{"compound": "calcite-type InBO3", "space_group": "R-3c", "method": "PBEsol, with HSE06's band energies", "remark": "not converged", "momentum relaxation time τm for holes [fs]": 6, "hole mobility parallel to the c axis of a uniaxial crystal [cm² V⁻¹ s⁻¹]": 3, "full-matrix-element hole mobility along the axis where it is largest [cm² V⁻¹ s⁻¹]": 7, "weighted hole mobility μ(m*_DOS/me)^(3/2) [cm² V⁻¹ s⁻¹]": 83, "μp in the basal plane of a uniaxial (tetragonal, trigonal or hexagonal) crystal [cm² V⁻¹ s⁻¹]": 7, "μ_amb [cm² V⁻¹ s⁻¹]": 10.9}
{"compound": "Ca1 Ga2 P2", "space_group": "P6_3/mmc", "method": "PBEsol, with HSE06's band energies", "momentum relaxation time τm for holes [fs]": 79, "hole mobility parallel to the c axis of a uniaxial crystal [cm² V⁻¹ s⁻¹]": 1200, "full-matrix-element hole mobility along the axis where it is largest [cm² V⁻¹ s⁻¹]": 1200, "absolute value of the Seebeck coefficient S at p = 10¹⁸ cm⁻³ (p-type, same model) [uV/K]": 270, "density of states effective mass m*d of holes from HSE06 bands [m_e]": 0.25, "μn in the basal plane of a hexagonal, trigonal or tetragonal structure [cm² V⁻¹ s⁻¹]": 250}